Calculated properties

Calculations on Au₃TaTe₄ (space group P4̄3m) (temperature: 300, bands: hse06, carriers: holes, doping: 19) with AMSET without the carriers' screening of phonons (r2SCAN's bands fitted to HSE06's, with spin-orbit coupling) yield an AMSET-calculated hole mobility μh at 300 K of 294 cm²/(V s), a hole drift mobility along the second-best axis at T = 300 K from AMSET of 294 cm²/(V s), a Fröhlich scattering fraction for holes in the impurity-free crystal at 300 K of 94 %, a hole POP scattering rate at 300 K (undoped crystal) of 16.5 per ps, an AMSET carrier mobility at a p-type doping level of 10¹⁹ cm⁻³ and T = 300 K of 177 cm²/(V s) and an AMSET-predicted p-type electrical conductivity at a carrier density of 10¹⁹ cm⁻³ and T = 300 K of 284 S/cm.
Calculations on Ag₂CdTiTe₄ (space group I4̄2m) (temperature: 300, bands: hse06, carriers: holes, doping: 19) with AMSET without the carriers' screening of phonons (r2SCAN's bands fitted to HSE06's, with spin-orbit coupling) yield an AMSET-calculated hole mobility μh at 300 K of 30 cm²/(V s), a hole drift mobility along the second-best axis at T = 300 K from AMSET of 43 cm²/(V s), a Fröhlich scattering fraction for holes in the impurity-free crystal at 300 K of 94 %, a hole POP scattering rate at 300 K (undoped crystal) of 73.0 per ps, an AMSET carrier mobility at a p-type doping level of 10¹⁹ cm⁻³ and T = 300 K of 23 cm²/(V s) and an AMSET-predicted p-type electrical conductivity at a carrier density of 10¹⁹ cm⁻³ and T = 300 K of 37 S/cm.
Calculations on Mg₂WO₅ (space group Cmcm) (temperature: 300, carriers: holes, doping: 19) with AMSET in r2SCAN with spin-orbit coupling yield an AMSET-calculated hole mobility μh at 300 K of 6 cm²/(V s), an AMSET-predicted Seebeck coefficient α at nh = 10¹⁹ cm⁻³ and T = 300 K of 338 uV/K and a peak thermoelectric power factor (PF) for holes calculated with AMSET at 300 K of 6.4 μW/(cm K²).
With AMSET without the carriers' screening of phonons (r2SCAN's bands fitted to HSE06's, with spin-orbit coupling), we obtain for Cs2KSb (space group P63/mmc) (temperature: 300, bands: hse06, carriers: holes, doping: 19) an AMSET-calculated hole mobility μh at 300 K of 2 cm²/(V s), a hole drift mobility along the second-best axis at T = 300 K from AMSET of 2 cm²/(V s), a Fröhlich scattering fraction for holes in the impurity-free crystal at 300 K of 95 %, a hole POP scattering rate at 300 K (undoped crystal) of 306.8 per ps, an AMSET carrier mobility at a p-type doping level of 10¹⁹ cm⁻³ and T = 300 K of 2 cm²/(V s) and an AMSET-predicted p-type electrical conductivity at a carrier density of 10¹⁹ cm⁻³ and T = 300 K of 3 S/cm.